Calculated properties

formula & symmetry & case & method & remark & result \\
\hline
the gas-phase ion-pair formation e⁻ + AsOI → AsI⁺ + O⁻ + e⁻ & - & - & ωB97M-V//ωB97X-D3(BJ) & not checked against measurements & 0 K thermochemical limit for the reaction 11.87 eV \\
O vacancy with extra SH, near the a-Al$_2$O$_3$/a-InGaZnO$_4$ interface & - & z = 0.6 Å into amorphous Al$_2$O$_3$, with z = 0 at interface 1 & HISS & one site in one model; a metastable level in HSE06; the glass itself may hold the carrier; the passivant doesn't stay bonded at the defect; the same calculation in HSE06 missed its lab check & ε(+3/+2) − E$_{VBM}$, a-InGaZnO$_4$ 3.03 eV \\
bare Ti(0001) surface & - & etch step CH3F(g) → CH3 (on 3 Ti) + F (on 3 Ti) (CH3F breaking its C-F bond), surface area of 1.19 nm² per cell & rev-vdW-DF2//r2SCAN+rVV10 & not checked against measurements; its electronic state is in doubt; r2SCAN+rVV10's magnetism here may be an artefact & reaction barrier with respect to the adsorbed reactant 0.25 eV; TS energy relative to separated reactants -0.21 eV; E$_b$,rev 4.02 eV \\
the gas-phase ion-pair formation e⁻ + Ga(NMe3) → Ga⁻ + NMe3⁺ + e⁻ & - & - & CCSD(T)//ωB97X-D3(BJ) & not checked against measurements; an atom's spin-orbit lowering may be too small & 0 K thermochemical limit for the reaction 8.07 eV \\
Σ3 [1$\bar{1}$0]((55$\bar{7}$)/($\bar{1}$$\bar{1}$3)) asymmetric tilt GB of fcc Ag & - & - & GGA-PBEsol & not checked against measurements; the work of separation may be too high; may not be converged; may depend on the cell's size & separation work 1.85 J/m² \\
isolated slab with 6 metal-atom layers built from bulk ferroelectric Pca21 HfO$_2$ in the (001) orientation & - & polar direction c, 1×2 lateral cell, positive face capped with 2 OH⁻ and negative face with 2 H⁺, 2 In atoms on the Hf sublattice and 1 vacant O site per 52 Å² cell, dopants confined to the outermost cation layer of the negative-polarity face & r2SCAN on r2SCAN+rVV10 geometries & not checked against measurements & solution energy (taking up bixbyite In2O3 and giving off monoclinic HfO2) -0.226 eV per In \\
niobium substituted for lithium at the 180° domain wall on the (11$\bar{2}$0) plane of LiNbO$_3$ (space group R3c) & - & on the Y wall with the defect in charge state +4 at (0.25, 0.25, 0.25) of the paraelectric parent's rhombohedral cell, one defect every 82 Å² of wall & r2SCAN on r2SCAN+rVV10 geometries & not checked against measurements; uncorrected for its images' field, which can attract the wall & abs(ΔE) between the two domains 0.000 eV \\
third transition state in the aqueous cleavage of the Nb-O bond of NbO(OH)2-ONbO(OH)2 (a cluster model of Nb2O5) by H2O2 (keeping its O-O bond) & - & 3 further explicit waters, etchant at 1 mol/L, a path on which the metal first binds the new group; at this point: Nb-O forms and H transfer & ωB97M-V/SMD//B3LYP-D4 & - & bond order (Wiberg) of the Nb–O linkage to the departing fragment 0.17; IAO-derived charge of the niobium center 1.81 e; IAO atomic charge on the departing O atom -0.81 e \\
a-InGaZnO (In:Ga:Zn = 5:1:3) & - & O atom (bonded to 1 In, 1 Ga and 2 Zn; 3.09 Å from the defect) at an O vacancy (charge +2; the missing O was bonded to 2 In and 2 Zn; nearest metals In at 2.4 Å, Zn at 2.5 Å, Zn at 2.5 Å, In at 2.7 Å and Zn at 3.0 Å) & r²SCAN & not checked against measurements; a learned potential made the glass; without the cell's charged background, about 0.2 eV higher per unit of positive charge; with the core hole its sign may differ & O 1s XPS binding energy shift (initial-state approximation) referenced to the mean of all O sites in the defect-free film 0.50 eV; change in the atom's initial-state O 1s binding energy on introducing the defect 0.33 eV \\
lone Pd atom on a substrate-free pristine hexagonal bilayer SiO$_2$ membrane & - & - & r2SCAN+rVV10 & this method missed its lab check & adsorption energy at the most stable site, relative to the isolated atom (positive = bound) 1.34 eV; adsorption energy at the most stable site relative to bulk Pd, negative if more stable than the bulk 3.10 eV \\
alpha-aluminum oxide & No. 167 & substitutional Er impurity at the Al site, electrically neutral & r2SCAN + T-matrix & not checked against measurements & resonance frequency for phonon scattering 3.0 THz \\
cubic rhodium metal & No. 225 & I in an interstitial position, lowest-energy site, I coordinated by 6 Rh, I from HI with H$_2$ released & r²SCAN & not checked against measurements; the small cell strains the interstitial, raising its energy & solution energy without ZPE correction 8.47 eV; E$_{sol}$ (with ZPE) 8.50 eV \\
decomposition of the SiCl adsorbate to Cl and Si adatoms on nickel (111) & - & - & rev-vdW-DF2 & - & Si-Cl bond length in the transition state (breaking bond) 2.47 Å; magnitude of the TS imaginary frequency with the slab atoms held fixed 78 cm⁻¹; Bader charge on the adsorbate in the transition state (net) 0.16 e; ΔZPE‡ (forward) -0.03 eV \\
otherwise H-covered Ge(001)-2×1 & - & reaction C2H4(g) → C2H4* (addition to dangling bonds; one C atom bonds to each site) at the two atoms of one dimer (bare Ge and bare Ge), 2.56 nm² cell & HSE06-D3(BJ)//r2SCAN+rVV10 with a ωB97M-V cluster correction & r2SCAN+rVV10 missed its lab check on barriers & activation energy with respect to the adsorbed reactant 0.51 eV; transition state energy with respect to the isolated reactants -0.16 eV; energy barrier of the reverse step 1.36 eV \\
amorphous Si$_{40}$C$_{44}$H$_{60}$ (SiC:H, [H] = 42 at.%) & - & reaction Si-Si + HCl → Si-Cl + H-Si of one molecule with one Si-Si bond, attack on one representative Si center with 1 H, 2 C and 1 Si neighbors, breaking its 2.39 Å bond to Si with 2 C and 2 Si neighbors at 95°, 115° and 130° to that bond & rev-vdW-DF2 on r2SCAN+rVV10 geometries & the same calculation in r2SCAN+rVV10 missed its lab check on reaction energies; the glass is a bond-switching model & reaction energy relative to the gas-phase molecule and the pristine glass (negative = exothermic) 0.33 eV \\
ionization of [WO$_2$Cl$_2$(H$_2$O)$_2$] in water to its conjugate base [WO$_2$Cl$_2$(OH)(H$_2$O)]⁻ and H⁺ & - & - & r2SCAN-D4/SMD//B3LYP-D4 with 12 explicit outer waters & the same calculation in ωB97M-V/SMD missed its lab check; the method's mean absolute error on like measurements is 2.6 log units & pKa (25 °C) -3.5 \\